r2SCAN predicts that the Mg-Nb-Ni-Sn compound MgNbNi2Sn2 (#160) (remark: metallic, and in good metals electrons carry most of the heat) has a B/G of 2.07, a longitudinal elastic wave velocity (v_l) of 5.11 km s⁻¹, a transverse sound velocity of 2.77 km s⁻¹, an average sound speed v_avg of 3.09 km s⁻¹, a Debye temperature (Θ_D) of 350 K and a lower limit of lattice thermal conductivity of 0.86 W m-1 K-1. r²SCAN+rVV10 predicts that Ag2CdGeTeSe3 (Cm) has a B/G of 3.60, a longitudinal elastic wave velocity (v_l) of 3.32 km s⁻¹, a transverse sound velocity of 1.49 km s⁻¹, an average sound speed v_avg of 1.69 km s⁻¹, a Debye temperature (Θ_D) of 167 K and a lower limit of lattice thermal conductivity of 0.39 W m-1 K-1. r2SCAN predicts that the Ti-W-Ir compound Ti6WIr5 (#65) (remark: metallic, and in good metals electrons carry most of the heat) has a B/G of 2.71, a longitudinal elastic wave velocity (v_l) of 5.18 km s⁻¹, a transverse sound velocity of 2.58 km s⁻¹, an average sound speed v_avg of 2.89 km s⁻¹, a Debye temperature (Θ_D) of 349 K and a lower limit of lattice thermal conductivity of 0.95 W m-1 K-1. r²SCAN+rVV10 predicts that the Sr-In-Bi compound Sr5In2Bi6 (#55) (remark: metallic, and in good metals electrons carry most of the heat) has a B/G of 1.56, a longitudinal elastic wave velocity (v_l) of 2.96 km s⁻¹, a transverse sound velocity of 1.74 km s⁻¹, an average sound speed v_avg of 1.93 km s⁻¹, a Debye temperature (Θ_D) of 175 K and a lower limit of lattice thermal conductivity of 0.33 W m-1 K-1. r²SCAN+U predicts that the calcium zinc nickel fluoride CaZnNiF6 (#102) has a B/G of 3.11, a longitudinal elastic wave velocity (v_l) of 5.95 km s⁻¹, a transverse sound velocity of 2.82 km s⁻¹, an average sound speed v_avg of 3.18 km s⁻¹, a Debye temperature (Θ_D) of 405 K and a lower limit of lattice thermal conductivity of 1.2 W m-1 K-1. r2SCAN predicts that KGaAs2O7 (#2) has a B/G of 1.42, a longitudinal elastic wave velocity (v_l) of 5.08 km s⁻¹, a transverse sound velocity of 3.06 km s⁻¹, an average sound speed v_avg of 3.39 km s⁻¹, a Debye temperature (Θ_D) of 420 K and a lower limit of lattice thermal conductivity of 1.1 W m-1 K-1. r2SCAN gives the La-Ru-Rh compound La8RuRh5 (#82) (remark: metallic, and in good metals electrons carry most of the heat) a B/G of 3.48, a longitudinal elastic wave velocity (v_l) of 3.26 km s⁻¹, a transverse sound velocity of 1.49 km s⁻¹, an average sound speed v_avg of 1.68 km s⁻¹, a Debye temperature (Θ_D) of 169 K and a lower limit of lattice thermal conductivity of 0.40 W m-1 K-1. r²SCAN+rVV10 gives C26H8F2N4S4 (#2) a B/G of 1.63, a longitudinal elastic wave velocity (v_l) of 4.06 km s⁻¹, a transverse sound velocity of 2.36 km s⁻¹, an average sound speed v_avg of 2.62 km s⁻¹, a Debye temperature (Θ_D) of 344 K and a lower limit of lattice thermal conductivity of 0.95 W m-1 K-1. r2SCAN predicts that the Ba-Ag-In compound Ba3Ag3In (#63) (remark: metallic, and in good metals electrons carry most of the heat) has a B/G of 2.80, a longitudinal elastic wave velocity (v_l) of 2.71 km s⁻¹, a transverse sound velocity of 1.33 km s⁻¹, an average sound speed v_avg of 1.49 km s⁻¹, a Debye temperature (Θ_D) of 139 K and a lower limit of lattice thermal conductivity of 0.29 W m-1 K-1. r²SCAN+U predicts that CsCoCl3·2H2O (Pcca) has a B/G of 2.18, a longitudinal elastic wave velocity (v_l) of 3.33 km s⁻¹, a transverse sound velocity of 1.77 km s⁻¹, an average sound speed v_avg of 1.98 km s⁻¹, a Debye temperature (Θ_D) of 231 K and a lower limit of lattice thermal conductivity of 0.59 W m-1 K-1. r2SCAN gives the copper aluminum germanide Cu9Al2Ge (#123) (remark: metallic, and in good metals electrons carry most of the heat) a B/G of 2.62, a longitudinal elastic wave velocity (v_l) of 5.34 km s⁻¹, a transverse sound velocity of 2.69 km s⁻¹, an average sound speed v_avg of 3.01 km s⁻¹, a Debye temperature (Θ_D) of 390 K and a lower limit of lattice thermal conductivity of 1.1 W m-1 K-1. r2SCAN gives the titanium telluride Ti2Te (#12) (remark: metallic, and in good metals electrons carry most of the heat) a B/G of 1.59, a longitudinal elastic wave velocity (v_l) of 4.64 km s⁻¹, a transverse sound velocity of 2.72 km s⁻¹, an average sound speed v_avg of 3.01 km s⁻¹, a Debye temperature (Θ_D) of 327 K and a lower limit of lattice thermal conductivity of 0.74 W m-1 K-1. r2SCAN predicts that cubic zinc fluorozirconate has a B/G of 2.71, a longitudinal elastic wave velocity (v_l) of 6.26 km s⁻¹, a transverse sound velocity of 3.11 km s⁻¹, an average sound speed v_avg of 3.50 km s⁻¹, a Debye temperature (Θ_D) of 410 K and a lower limit of lattice thermal conductivity of 1.1 W m-1 K-1. r2SCAN predicts that the Ni-Zn compound Ni5Zn3 (#65) (remark: metallic, and in good metals electrons carry most of the heat) has a B/G of 2.64, a longitudinal elastic wave velocity (v_l) of 5.49 km s⁻¹, a transverse sound velocity of 2.75 km s⁻¹, an average sound speed v_avg of 3.09 km s⁻¹, a Debye temperature (Θ_D) of 410 K and a lower limit of lattice thermal conductivity of 1.2 W m-1 K-1. r2SCAN gives Ba2Sr3Si4 (P21/c) (remark: metallic, and in good metals electrons carry most of the heat) a B/G of 1.57, a longitudinal elastic wave velocity (v_l) of 4.15 km s⁻¹, a transverse sound velocity of 2.44 km s⁻¹, an average sound speed v_avg of 2.70 km s⁻¹, a Debye temperature (Θ_D) of 252 K and a lower limit of lattice thermal conductivity of 0.49 W m-1 K-1. r2SCAN predicts that Zr6C3ON2 (#12) (remark: metallic, and in good metals electrons carry most of the heat) has a B/G of 1.44, a longitudinal elastic wave velocity (v_l) of 8.13 km s⁻¹, a transverse sound velocity of 4.88 km s⁻¹, an average sound speed v_avg of 5.40 km s⁻¹, a Debye temperature (Θ_D) of 691 K and a lower limit of lattice thermal conductivity of 1.8 W m-1 K-1.